Task: estimate the r2SCAN meta-GGA result for an O atom (bonded to 3 Ga; 3.87 Å from the defect) at an O vacancy (charge 0; the missing O was bonded to 3 In; nearest metals In at 1.8 Å, In at 2.0 Å, In at 2.6 Å, Ga at 3.4 Å and Ga at 4.0 Å) in amorphous phase of In-Ga-Zn-O with 1:2:1 cation stoichiometry (remark: not checked against measurements; a learned potential made the glass; includes a lasting rearrangement of the glass; with the core hole its sign may differ).
Answer: initial-state O 1s binding-energy shift (relative to its element's mean in the defect-free film) 0.70 eV and initial-state O 1s binding-energy shift (relative to the same atom without the defect) 0.08 eV

Task: estimate the r2SCAN meta-GGA result for an O atom (bonded to 1 In, 1 Ga and 2 Zn at 1.88 to 2.32 Å) in amorphous phase of In-Ga-Zn-O with 3:1:2 cation stoichiometry (defect-free, quenched sample 4) (remark: such values missed their lab check; a learned potential made the glass).
Answer: quadrupole coupling C_Q of ¹⁷O -2.49 MHz and field-gradient asymmetry η 0.28

Q: What does r2SCAN+rVV10 give for the etch step O2(g) → O (on 1 Ir) + O (on 3 Ir) (O2 breaking its O-O bond) on adsorbate-free Ir(111) (1.02 nm² cell)?
A: The zero-point correction to the activation barrier (from the adsorbed state) is -0.04 eV, the zero-point correction to the transition-state energy (relative to the separated reactants) is 0.01 eV, the zero-point correction to the adsorption energy before reaction is 0.05 eV and the zero-point correction to the reaction energy (from the separated reactants to the product) is 0.03 eV.

Task: estimate the optB88-vdW//rev-vdW-DF2 result for scission of AlF2* into AlF* and F* on γ-TiAl(110) terminated by Al (remark: the same calculation in rev-vdW-DF2 missed its lab check).
Answer: activation barrier from the adsorbed reactant 0.62 eV

Task: estimate the scalar-relativistic PBE0 result for a neutral Ni atom interacting with a neutral Xe atom in vacuum (lowest electronic state found, relative to the separate atoms) (remark: not checked against measurements).
Answer: interaction energy (1.3 Å apart) 39.33 eV, interaction energy (1.4 Å apart) 25.18 eV, interaction energy (1.5 Å apart) 16.06 eV, interaction energy (1.6 Å apart) 10.15 eV, interaction energy (1.8 Å apart) 3.955 eV and interaction energy (2 Å apart) 1.626 eV

Task: estimate the r2SCAN+rVV10 result for an O atom (in C3H6O; bonded to C, and to Si of the surface) of reacted acetone (inserted into a surface Si-Si bond) on Si(100)-(2×1), with one Cl on each dimer atom (coverage 0.85 per nm²) (remark: other products may be lower).
Answer: bond length O-C 1.45 Å, bond length O-Si (to the surface) 1.64 Å and height above the adsorbate-free surface's top heavy atom -1.1 Å

Task: estimate the r2SCAN+rVV10 result for Al/Nb co-substituted Pca2₁ HfO2 (Al on 6.25% of cation sites, Nb on 6.25% of cation sites) (stress-free, one quasi-random Hf28Al2Nb2O64 cell) (remark: not checked against measurements).
Answer: mean optical permittivity 4.77

Q: What does HSE06 + Boltzmann transport with a constant mean free path give for V3PN (Cmcm) (r2SCAN structure, axes a < c < b) (remark: the same calculation in r2SCAN missed its lab check)?
A: The ordinary weak-field Hall coefficient at 295 K (negative if electron-like) (field along a) is -1.88 ×10⁻¹⁰ m³/C, the ordinary weak-field Hall coefficient at 295 K (negative if electron-like) (field along b) is -4.03 ×10⁻¹⁰ m³/C, the ordinary weak-field Hall coefficient at 295 K (negative if electron-like) (field along c) is -4.49 ×10⁻¹⁰ m³/C and the ordinary weak-field Hall coefficient at 295 K (negative if electron-like) (averaged over directions) is -3.46 ×10⁻¹⁰ m³/C.

Q: What does r2SCAN-D4//ωB97X-D3(BJ) give for the gas-phase dissociative ionization e⁻ + nPrCHO → CH2CHO + C2H5⁺ + 2 e⁻ (parent molecule: butanal)?
A: The thermochemical threshold energy at 0 K is 11.34 eV.

Q: What does HISS give for an O vacancy with 2 N in place of 2 O beside it near the interface of amorphous SiO2 on amorphous InGaZnO4 (0.8 Å into the amorphous InGaZnO4 from interface 1) (remark: one site in one model; a metastable level in HSE06; includes a wider rearrangement of the stack; the same calculation in HSE06 missed its lab check)?
A: The transition level above valence band of amorphous InGaZnO4 (+1/0) is 1.73 eV.

Q: What does r2SCAN + dilute-defect thermodynamics give for Nb on Al's site in Al3Nb (I4/mmm) (site of multiplicity 4 and symmetry -4m2, D022 structure) (remark: not checked against measurements)?
A: The effective (Arrhenius) formation energy at 300 °C (stoichiometric crystal) is 2.49 eV, the effective (Arrhenius) formation energy at 300 °C (0.2 at.% excess Al) is 4.98 eV and the effective (Arrhenius) formation energy at 300 °C (0.2 at.% excess Nb) is 0.63 eV.

Q: What does r2SCAN + harmonic transition-state theory give for an O vacancy near the interface of SiO2 on the polar faces of 4H-SiC (3.1 Å into the amorphous SiO2 from interface 1, the Si face, (0001), of 4H-SiC against SiO2, total charge 0, reaction: Si-Si + H2 → Si-H + H-Si) (remark: one path at one site in one model; only H's modes are counted; no tunnelling; not checked against measurements)?
A: The kinetic isotope effect on the forward rate, hydrogen over deuterium (at 125 °C) is 2.4, the kinetic isotope effect on the forward rate, hydrogen over deuterium (at 400 °C) is 2.1, the kinetic isotope effect on the reverse rate, hydrogen over deuterium (at 125 °C) is 3.1 and the kinetic isotope effect on the reverse rate, hydrogen over deuterium (at 400 °C) is 2.1.

Q: What does HISS give for a P substitutional on N in beta-Si3N4 (on the N site with 3 Si neighbours at a mean 1.74 Å, net spin 1 μB at charge +1 and 0 μB at charge 0, in a metastable form at charge +1) (remark: one charge is never the lowest (negative U); such values missed their lab check)?
A: The vertical emission energy if radiative (electron capture at charge +1) is 4.22 eV, the vertical photoionization energy (electron release from charge 0) is 6.44 eV, the vertical emission energy if radiative (hole capture at charge 0) is 0.19 eV and the vertical photoionization energy (hole release from charge +1) is 2.41 eV.

Q: What does r2SCAN-D4//PBE0-D3(BJ) give for gaseous [MoCl4]2 (remark: a ground state's spin is unsure)?
A: The energy of the broken-symmetry singlet relative to the quintet is 2.6 kJ/mol.

Task: estimate the RPBE//rev-vdW-DF2 result for the reaction SiCl3N(CH3)2* → N(CH3)2* + SiCl3* on Si-terminated PtSi(011) (axes b < a < c) (remark: the reactant is unbound in this method, so this means little).
Answer: activation barrier from the adsorbed reactant 0.80 eV

Task: estimate the r2SCAN+rVV10//rev-vdW-DF2 result for the reaction of adsorbed SiCH3 with adsorbed H to form adsorbed CH4 and adsorbed Si on ruthenium (0001) (remark: not checked against measurements).
Answer: reaction energy (each species adsorbed separately) 0.94 eV

Q: What does r2SCAN+rVV10 give for HCOOH over chlorinated rutile TiO2(110) bearing Cl at 2.6 nm⁻² in terminal and 2.6 nm⁻² in bridging sites (coverage 0.87 per nm², intact)?
A: The shortest bond from adsorbate O to surface Ti is 2.05 Å, the shortest hydrogen bond (O-H···O, from the adsorbate's H to the acceptor) is 1.55 Å, the largest change in C-O bond length on adsorption is -0.060 Å, the largest change in O-H bond length on adsorption is 0.048 Å and the largest change in C-H bond length on adsorption is -0.005 Å.

Q: What does HSE06 on r2SCAN geometries give for an O atom (bonded to 4 Zn; 2.72 Å from the defect) at interstitial H (charge +1; as a hydroxyl; nearest metals Zn at 2.3 Å, Zn at 2.4 Å, Zn at 2.5 Å, Zn at 2.6 Å and In at 2.7 Å) in amorphous In-Ga-Zn oxide (In:Ga:Zn = 1:1:4) (remark: such values missed their lab check; a learned potential made the glass)?
A: The quadrupole coupling C_Q of ¹⁷O is 1.80 MHz.

Q: What does ωB97M-V//ωB97X-D3(BJ) give for the gas-phase dissociation WO2Me⁺ → WO2 + CH3⁺ (remark: not checked against measurements; spin-contaminated)?
A: The dissociation energy at 0 K is 4.44 eV.

Q: What does HSE06 ΔSCF on r2SCAN+rVV10 geometries give for a Cl atom (in Cl4Ta; bonded to Ta; accepting an H bond from O; one of 3 alike) of the adsorbed product of the step O-H* + TaCl5 → O-TaCl4* + HCl on SiO2(101) (α-cristobalite, single SiOH: 4.9 nm⁻²) (coverage 0.61 per nm²) (remark: its lab check passed, but had no case like this; the product may have lower forms)?
A: The core-level Cl 2p3/2 binding energy (from the vacuum level of the adsorbate-free surface, calibrated to one measured line) is 204.79 eV.

Q: What does r2SCAN molecular dynamics give for a lattice O atom given an initial recoil energy in Al2O3 (corundum structure, bonded to 4 Al, 190-atom cell at 0 K, kicked along [0.96 -1 0.04 0.74], 29° from pointing at a bonded neighbour, on a line that passes 0.8 Å from the O atom 2.6 Å ahead)?
A: The farthest excursion of the struck atom (after a recoil of 42.8 eV) is 2.48 Å, the farthest excursion of the struck atom (after a recoil of 46.9 eV) is 2.97 Å and the farthest excursion of the struck atom (after a recoil of 51.4 eV) is 3.08 Å.

Q: What does r2SCAN meta-GGA give for S substituting for Al at the coincidence interface of RuAl(110) with Ti-terminated TiN(111) (substituting for Al 1.3 Å from the interface plane, one solute atom per 1.64 nm², matched at 13:21 surface cells, rotated by 11.3°, TiN strained by 1.7% and -1.2%) (remark: not checked against measurements; an idealized interface, with no sites tried inside the TiN)?
A: The segregation energy from a substitutional site in bulk RuAl (negative if bound) is -0.47 eV.

Q: What does HSE06-D3(BJ) on r2SCAN+rVV10 geometries give for a bilayer van der Waals heterostructure of SnSe2 on ZrSe2 in the antiparallel AbC BaC configuration (sites lettered from the bottom, anions in capitals, strained to a common lattice) (remark: not checked against measurements; sensitive to the layer spacing, which this method didn't relax)?
A: The energy relative to AbC AcB stacking is 20.47 meV per unit cell.

Q: What does B2GP-PLYP-D3(BJ)//ωB97X-D3(BJ) give for dissociative electron ionisation of an isolated NbOF molecule into NbO⁺, atomic fluorine and 2 outgoing electrons (remark: not checked against measurements)?
A: The thermochemical threshold energy at 0 K is 12.90 eV.